DFT results

reduced-density amorphous InGaZnO4 (ρ = 5.24 g cm⁻³), O atom (bonded to 2 Ga and 1 Zn; 2.71 Å from the defect) at an O vacancy holding one H (charge +1; as H on metal; the missing O was bonded to 2 In and 1 Zn; nearest metals In at 2.0 Å, In at 2.1 Å, Zn at 2.2 Å, Zn at 3.1 Å and Ga at 3.2 Å) / HSE06 on r²SCAN geometries (remark: such values missed their lab check; a learned potential made the glass) / quadrupole coupling C_Q of ¹⁷O 3.99 MHz
asymmetric 44.4° grain boundary (1 -11 5)/(-1 -1 1) (Σ21) in bcc W / LAK + Landauer transport (remark: the same calculation in r2SCAN missed its lab check; a form of nearly equal energy has another resistance) / specific resistance 1.46 fΩ m² / mean electron reflection probability (incident from the (1 -11 5) grain) 52.4 % / mean electron reflection probability (incident from the (-1 -1 1) grain) 51.6 % / Landauer conductance per area 0.3569 ×10¹⁵ S/m²
organosilicate glass (SiCOH) with two methyl groups to three Si (modelled as Si27C18O45H54), reaction Si-O + H2 → Si-H + H-O of one molecule with one Si-O bond, at one 1.64 Å bond picked as typical, with the attacked Si bonded to 3 O and 1 C, and the leaving O to 2 Si at an angle of 134° to the bond, in the product / r²SCAN+rVV10 (remark: the glass is a bond-switching model) / distance from the attacked Si to the leaving O 3.97 Å / distance from the attacked Si to the molecule's attacking H 1.47 Å / distance from the molecule's attacking H to the transferred H 1.85 Å / distance from the leaving O to the transferred H 0.97 Å
orthorhombic Pca2_1 Hf0.5Zr0.5O2 with La and Al on 3.12% and 3.12% of the cation sites and compensating V_O on 1.56% of the O sites, zero external stress, one Hf15Zr15LaAlO63 SQS supercell, one domain, index 1 for the long axis and 3 for the polar axis, pointing along P relative to fluorite / r²SCAN+rVV10 (remark: not checked against measurements) / elastic constant C44 90 GPa / elastic constant C55 88 GPa / elastic constant C66 121 GPa
cubic calcium fluoride, nitrogen incorporated on the fluorine sublattice / DFT-r2SCAN / Bader charge of the N atom (defect charge +3) 0.58 e / Bader charge of the N atom (defect charge +2) 0.05 e / Bader charge of the N atom (defect charge +1) -0.33 e / Bader charge of the N atom (defect charge 0) -0.79 e / Bader charge of the N atom (defect charge -1) -1.39 e / Bader charge of the N atom (defect charge -2) -1.91 e
gas-phase ion-pair formation e⁻ + CH2tBu → Me2C=CH2⁺ + CH3⁻ + e⁻, parent molecule: neopentyl radical / ωB97M-V//ωB97X-D3(BJ) (remark: not checked against measurements) / thermochemical threshold energy at 0 K 9.70 eV
amorphous Ta2N with one added W atom, initially placed in the largest voids and relaxed, averaged over sites / RPBE on r²SCAN geometries (remark: not checked against measurements; a learned potential made the glass; the glass settled further at some sites) / solution energy (against bulk W) 0.58 eV
cubic aluminum arsenide, germanium incorporated on the arsenic sublattice, under the most favourable growth conditions for the dopant, Δμ_Ge = 0 eV and Δμ_As = -1.25 eV relative to the elemental phases / r²SCAN with HSE06 band edges + a polaron self-interaction correction (remark: not checked against measurements) / formation energy with Fermi level at valence band top (charge 0) 0.99 eV
polar orthorhombic (Pca21) Hf0.5Zr0.5O2 with Ca on 3.12% of the cation sites and compensating vacancies on 1.56% of the O sites, (001) film at +3% biaxial strain, one quasi-random Zr16Hf15CaO63 cell, single domain, axis 1 the long one and 3 along the polarization as counted from fluorite / DFT (LDA) (remark: not checked against measurements) / piezoelectric constant e33 -2.32 C/m² / piezoelectric constant e31 -2.79 C/m² / piezoelectric constant e32 -1.99 C/m² / piezoelectric constant e15 -0.57 C/m² / piezoelectric constant e24 0.44 C/m²
Mn solute atom at the [001] symmetric tilt Σ5 (310) grain boundary in face-centred cubic Rh, areal solute density 1/0.91 nm⁻² / RPBE (remark: the same calculation in r2SCAN missed its lab check) / segregation energy from a substitutional site in bulk Rh (negative if bound) (most stable site) -0.05 eV
a free-standing (001) film of 6 cation layers cut from monoclinic (P21/c) ZrO2, with 1 H2O taken up on each face per 27 Å² cell / PBEsol on r²SCAN+rVV10 geometries (remark: not checked against measurements; sensitive to the arrangement of H) / magnitude of the difference between its faces' vacuum levels 0.00 eV
(001)-oriented polar orthorhombic Hf0.5Zr0.5O2 (space group Pca2_1) between short-circuited titanium-terminated TiN(111) electrodes, 8 cation planes thick, ordered alloy, rock-salt TiN strained to fit the film, abrupt single-domain model, polarization counted from cubic fluorite, polarized from bottom to top, with one O vacancy between cation planes 1 and 2 from the bottom, on a site that is fourfold in the bulk, one per 79 Å², neutral cell / PBEsol on r²SCAN+rVV10 geometries (remark: not checked against measurements; the film became distorted at an interface) / vacancy formation energy (relative to O2 at 0 K, uncorrected) 5.88 eV
polar orthorhombic ZrO2 (space group Pca2_1) with 12.5% of the cations replaced by La and 6.25% of the anions replaced by F, fully relaxed, single Zr28La4O60F4 SQS / DFT-HSE06 (remark: not checked against measurements) / mean optical permittivity 4.47
C15 Al2Sc (space group Fd-3m), r2SCAN structure / DFT-HSE06 / ballistic conductance per area (across the (001) plane) 0.519 ×10¹⁵ S/m² / ballistic conductance per area (across the (110) plane) 0.537 ×10¹⁵ S/m² / ballistic conductance per area (across the (111) plane) 0.536 ×10¹⁵ S/m²
gaseous Ru(OMe)2, name: dimethoxoruthenium / ωB97M-V//ωB97X-D3(BJ) (remark: the singlet is spin-contaminated, so the true gap may differ much) / electronic energy of the singlet relative to the quintet 0.29 eV
one Ta atom on suspended single-layer 1H-MoS2 with one O substituting for S on the upper side / rev-vdW-DF2 on r²SCAN+rVV10 geometries (remark: the same calculation in r2SCAN+rVV10 missed its lab check) / energy relative to the free atom (at the transition state for passing through) -2.06 eV / energy relative to an adatom on the pristine sheet (at the transition state for passing through) 1.10 eV